Simulation summary

| formula | space group | system | functional | remark | formation energy ΔE_f with the Fermi level at the center of the bandgap [eV] |
|---|---|---|---|---|---|
| rhombohedral Bi2ZnZrO6 | R3 | Pb-on-Bi substitution, Wyckoff position 3a at (0, 0, 0), chemical potentials most favourable to the defect | r2SCAN with HSE06 band edges | further charges may be stable | -0.12 |
| 2-MnP4 | P-1 | C on P's site, site 2i at 0.4 0.3 0.96, in the growth that favours it most | r2SCAN with HSE06 band edges | - | 1.96 |
| monoclinic As2Se3 | - | Mg-on-As substitution, lattice site 4e (0.37, 0.2, 0.76), growth environment where the defect forms most readily | r2SCAN+rVV10 with HSE06 band edges | further charges may be stable | 1.08 |
| Cu3VSe4 | P-43m | interstitial H, in the growth that favours it most | r2SCAN with HSE06 band edges | - | 2.00 |
| monoclinic LuY3O6 | C2 | vacancy on the Y sublattice, 4c site at fractional coordinates (0.0, 0.28, 0.25), growth optimized for forming this defect | r2SCAN with HSE06 band edges | - | 2.67 |
| orthorhombic ordered Mg0.5Zn0.5Se | Pmn21 | Mg-on-Zn antisite, growth conditions giving the lowest defect formation energy | r2SCAN+rVV10 with HSE06 band edges | - | -0.02 |
| monoclinic Sr2GaSiP | P21/m | O-on-P substitution, growth conditions giving the lowest defect formation energy | r2SCAN+rVV10 with HSE06 band edges | further charges may be stable | 0.87 |
| hexagonal La3CuGeS7 | P63 | La-on-Cu antisite, growth conditions giving the lowest defect formation energy | r2SCAN with HSE06 band edges | - | 2.59 |
| tetragonal AlN | P42/mnm | Al self-interstitial, growth conditions giving the lowest defect formation energy | r2SCAN with HSE06 band edges | - | 3.73 |
| orthorhombic SrZrO3 | Pnma | Al-on-Zr substitution, growth conditions giving the lowest defect formation energy | r2SCAN with HSE06 band edges | further charges may be stable | 0.21 |
| orthorhombic La3GaO6 | Cmc21 | vacancy on the O sublattice, 8b site (0.16, 0.01, 0.27), under growth conditions most favorable to the defect | r2SCAN with HSE06 band edges | further charges may be stable | 0.50 |
| orthorhombic AgHg2BS4 | Pmn21 | Ag-on-Hg antisite, growth conditions giving the lowest defect formation energy | r2SCAN with HSE06 band edges | - | 0.15 |
| rhombohedral BaGeF6 | R-3m | K-on-Ba substitution, growth conditions giving the lowest defect formation energy | r2SCAN with HSE06 band edges | further charges may be stable | -1.28 |
| orthorhombic Bi2Se3 | - | Bi self-interstitial, growth conditions giving the lowest defect formation energy | r2SCAN+rVV10 with HSE06 band edges | - | 1.26 |
| monoclinic Mg2Si2AsP3 | C2 | vacancy on the Mg sublattice, growth conditions giving the lowest defect formation energy | r2SCAN with HSE06 band edges | - | 2.48 |
| monoclinic PdSeO4 | C2/c | vacancy on the Pd sublattice, reservoirs: phases into which the host would decompose | r2SCAN with HSE06 band edges | further charges may be stable | 1.17 |
| hexagonal Li2O2 | P63/mmc | C-on-O substitution, reservoirs: phases into which the host would decompose | r2SCAN with HSE06 band edges | further charges may be stable | 4.65 |
| monoclinic Bi2AsS2 | C2/m | P-on-S substitution, Wyckoff position 4i (0.47, 0, 0.76), at the chemical potential limit that most favours the defect | r2SCAN+rVV10 with HSE06 band edges | - | 0.58 |
| trigonal BaCu2GeS4 | P3121 | Nd-on-Cu substitution, growth conditions giving the lowest defect formation energy | r2SCAN with HSE06 band edges | further charges may be stable | 3.26 |
| alpha-CuInSe2 | - | Mg-on-In substitution, growth conditions giving the lowest defect formation energy | r2SCAN with HSE06 band edges | - | 0.32 |
| tetragonal KNa2O(OH) | I4mm | Mg-on-Na substitution, growth conditions giving the lowest defect formation energy | r2SCAN with HSE06 band edges | - | 0.21 |
| Aurivillius-phase Bi2W2O9 | Pbcn | Cl-on-O substitution, Wyckoff 8d, x = 0.09, y = 0.47, z = 0.99, optimal growth conditions for forming this defect | r2SCAN with HSE06 band edges | - | 1.18 |
| monoclinic InSe | C2/m | Br-on-Se substitution, growth conditions giving the lowest defect formation energy | r2SCAN+rVV10 with HSE06 band edges | - | 0.29 |
| CuGeAsS | R3m | Cu vacancy, in the growth that favours it most | r2SCAN with HSE06 band edges | - | 0.57 |